First-principles data

We ran GGA-PBEsol on In<sub>2</sub>Al<sub>4</sub>PAs<sub>5</sub> (space group Cm) (constrained to the Ga<sub>2</sub>Al<sub>4</sub>PAs<sub>5</sub> lattice) and found that its average nearest-neighbour interatomic distance is 2.402 Å and its average distance from the In site to its 4 nearest neighbors is 2.532 Å. When a free-standing 2D crystal of Bi<sub>2</sub>SeTe<sub>2</sub> (uniaxially strained in-plane by +2%, normal to a shortest lattice vector) is calculated with GGA-PBE, the average nearest-neighbour interatomic distance is 3.046 Å, the z<sub>max</sub> − z<sub>min</sub> of the atomic positions is 7.379 Å, the shortest Bi–X distance (X in the first shell) is 2.903 Å, the maximum first-shell Bi–neighbour separation r<sub>max</sub> is 3.288 Å and the in-plane transverse strain is -0.508 %. When Li<sub>6</sub>CdO<sub>4</sub> (space group P4<sub>2</sub>/nmc) (constrained to the Li<sub>6</sub>ZnO<sub>4</sub> lattice) is calculated with GGA-PBE, the average nearest-neighbour interatomic distance is 1.900 Å and the average distance from the Cd site to its 4 nearest neighbors is 2.155 Å. We ran GGA-PBE on ScBN<sub>2</sub> (space group R3m) (constrained to the InBN<sub>2</sub> lattice) and found that its average nearest-neighbour interatomic distance is 1.734 Å and its average distance from the Sc site to its 4 nearest neighbors is 2.061 Å. We ran GGA-PBE on SiGe2N4 (space group P21/m) (+1.5% shear strain between [001] and [010]) and found that its average nearest-neighbour interatomic distance is 1.788 Å, its shortest N–X distance (X in the first shell) is 1.739 Å and its maximum first-shell N–neighbour separation r<sub>max</sub> is 1.871 Å. When Ba<sub>2</sub>HgAl<sub>2</sub>O<sub>6</sub> (space group R-3m) (constrained to the Ba<sub>2</sub>HgGa<sub>2</sub>O<sub>6</sub> lattice) is calculated with GGA-PBEsol, the average nearest-neighbour interatomic distance is 1.955 Å and the average distance from the Al site to its 3 nearest neighbors is 1.711 Å. When MgAl2CGe (space group P3m1) (+2.4% uniaxial strain along [0001], other dimensions held) is calculated with r²SCAN, the average nearest-neighbour interatomic distance is 2.288 Å, the shortest Mg–X distance (X in the first shell) is 2.710 Å and the maximum first-shell Mg–neighbour separation r<sub>max</sub> is 2.979 Å. When GaBAs<sub>2</sub> (space group P-4m2) (constrained to the GaBP<sub>2</sub> lattice) is calculated with r²SCAN, the average nearest-neighbour interatomic distance is 2.115 Å and the average distance from the As site to its 4 nearest neighbors is 2.173 Å.